Calculations on Na<sub>5</sub>CuO<sub>2</sub>Te (P4/mmm, tetragonal) with HSE06 yield a calculated widest gap near the Fermi level of 2.725 eV and a calculated gap between filled and empty levels of 2.725 eV. Calculations on Cr<sub>2</sub>TaNbC<sub>4</sub> (R-3m, rhombohedral) with SevenNet-0 (machine-learned potential) yield a shear modulus (Hill average) of 92.58 GPa, a Young's modulus (Hill average) of 245.9 GPa, an elastic constant C11 of 386.0 GPa, an elastic constant C12 of 204.3 GPa, an elastic constant C13 of 172.4 GPa and an elastic constant C33 of 303.0 GPa. Calculations on sodium peroxide (P6<sub>3</sub>/mmc, hexagonal) with HSE06 yield an energy of formation of -1.0 eV per atom. In the lab, Na2O2 (P-62m) shows a formation enthalpy of -510.9 kJ/mol, or -1.324 eV/atom (298 K). Calculations on a Ga<sub>Pt</sub> center in platinum ditelluride (C2/m, monoclinic) (1 in 12) with HSE06+D3(BJ) yield a density of states within about 0.4 eV of the Fermi level of 0.171 states/eV per atom. Calculations on the (100) surface of Lu2Te3 (Fddd) (8.4 Å film) with SG4 (remark: doubtful: it includes the strain energy of another functional's geometry) yield a surface energy of 0.7 J/m². With LDA, we obtain for a Mo<sub>Se</sub><sup>0</sup> center (site 2 of 3) in WMoSSe<sub>3</sub> (Pmm2, orthorhombic) (48-atom cell, from the pure elements) (remark: doubtful: it includes the strain energy of another functional's geometry) a defect formation energy of 5.2 eV. Calculations on a (10-10)-oriented film of La<sub>2</sub>Pd<sub>6</sub>Al (about 10 Å thick (on the ordered crystal's own axes), with Y for the outermost La) with PBEsol yield a mean distance to the nearest neighbour of 2.540 Å, a height between the outermost atoms of 7.862 Å and a distance from a replaced site to the nearest atom of the rest of the film of 2.761 Å. With r2SCAN, we obtain for Ta<sub>3</sub>Pd(010) (Cmmm, orthorhombic) (11.0 Å film) a surface energy of 2.5 J/m². Calculations on ordered AlP<sub>0.4</sub>Sb<sub>0.6</sub> (I-4m2, tetragonal) with SevenNet-l3i5 (machine-learned potential) yield a bulk modulus of 60 GPa. With OFR2, we obtain for Ag<sub>8</sub>In<sub>3</sub>(100) (C2/m, monoclinic) (9.0 Å film) a work function of 4.1 eV. With PET-MAD-S 1.6 (machine-learned potential), we obtain for Mg<sub>3</sub>PdAl (Pmmn, orthorhombic) a shear modulus (Hill average) of 28.01 GPa, a Young's modulus (Hill average) of 73.30 GPa, a highest zone-centre vibration of the computed cell of 346.5 cm⁻¹, a Poisson's ratio (Hill average) of 0.308, a longitudinal speed of sound in a polycrystal of 5.315 km/s and a transverse speed of sound in a polycrystal of 2.797 km/s. Calculations on CrRh<sub>2</sub>Te<sub>4</sub>(001) (C2/m, monoclinic) (17.8 Å film) with LDA (remark: doubtful: it includes the strain energy of another functional's geometry) yield a surface energy of 1.2 J/m². With B1WC, we obtain for AlGa<sub>5</sub>N<sub>5</sub>P (P1, triclinic) an onset of strong absorption (10 per μm) of 4.386 eV, a reflectance at 589 nm of 18.50 %, a refractive index at 589 nm of 2.509, an extinction coefficient at 589 nm of 0.000, a refractive index at 193 nm of 2.897 and an extinction coefficient at 193 nm of 1.323. Calculations on ZnTa<sub>2</sub>N<sub>4</sub> (Fd-3m, cubic) with r2SCAN yield a mean electron mass of 0.22 electron masses. With r2SCAN, we obtain for TaVRuAl(110) (F-43m, cubic) (6.6 Å film) a work function of 4.6 eV. Calculations on an I<sub>S</sub> center in TaSnSSe<sub>3</sub> (P3m1, trigonal) (1 in 4) with LDA (remark: doubtful: the average over energy may be far from the value at the Fermi level itself, and can even change the other way) yield a density of states within about 0.4 eV of the Fermi level of 0.317 states/eV per atom. With rVV10, we obtain for a freestanding sheet of GaSe<sub>2</sub> (P-1, triclinic) (1 layer) a mean electron mass of 0.32 electron masses. With B1WC, we obtain for Sc2Ga3AlN6 (P2/m) a calculated widest gap near the Fermi level of 1.549 eV and a calculated gap between filled and empty levels of 1.549 eV. Calculations on PdAu<sub>3</sub>In(010) (Cmcm, orthorhombic) (10.7 Å film) with MACE-MPA-0 (machine-learned potential) (remark: doubtful) yield a surface energy of 0.8 J/m². Calculations on a (100)-oriented film of Sc<sub>2</sub>Ni<sub>6</sub>Si (about 8 Å thick (on the ordered crystal's own axes)) with HSEsol yield a calculated band gap of 0.0 eV. Calculations on a Cd<sub>Nb</sub> center in D022 niobium trialuminide (6.25% Cd) with HSE06 yield a density of states within about 0.4 eV of the Fermi level of 0.156 states/eV per atom. With HSE06, we obtain for tricobalt boride (I-42m, tetragonal) (remark: doubtful: it includes the strain energy of another functional's geometry) an energy of formation of -0.1 eV per atom. Calculations on RuPtP (F-43m, cubic) with r2SCAN yield a volume of 14 Å³ per atom. Calculations on a (001) film of MgTaGe (about 14 Å thick (on the ordered crystal's own axes), with In for the outermost Mg) with PBEsol yield a calculated band gap of 0.0 eV. Calculations on AgAl<sub>5</sub>(10-10) (P-3m1, trigonal) (5.0 Å film) with r2SCAN yield a surface energy of 0.9 J/m². With MACE-MPA-0 (machine-learned potential), we obtain for RuNi<sub>2</sub>Ga<sub>3</sub> (P4/mmm, tetragonal) a bulk modulus of 165 GPa. With r2SCAN+D3(BJ), we obtain for Mg<sub>2</sub>SeI<sub>2</sub> (R-3m, rhombohedral) an energy of formation of -1.5 eV per atom. Calculations on silver(I) nitrate (P2<sub>1</sub>2<sub>1</sub>2, orthorhombic) with r2SCAN yield a lattice constant a of 3.885 Å, a lattice constant b of 6.469 Å and a lattice constant c of 5.237 Å. Calculations on FeCoNi<sub>2</sub>Pt<sub>4</sub> (I4/mmm, tetragonal) with r2SCAN (remark: doubtful: the cell and its end members may not have kept one structure) yield an energy of mixing from FeCoPt6 and FeCoNi6 in the Fm-3m structure of -56.66 meV/atom. With HSE06, we obtain for RhIn<sub>4</sub>(001) (P4/mmm, tetragonal) (17.9 Å film) a density of states within about 0.2 eV of the Fermi level of 0.396 states/eV per atom. Calculations on Sc<sub>6</sub>PdSi<sub>2</sub> (P-62m, hexagonal) with SevenNet-l3i5 (machine-learned potential) yield a volume of 21 Å³ per atom. Calculations on a neutral Pd vacancy in BaPd2Ge (P63/mmc) (32-atom cell, from the pure elements) with PBEsol yield a defect formation energy of 0.9 eV.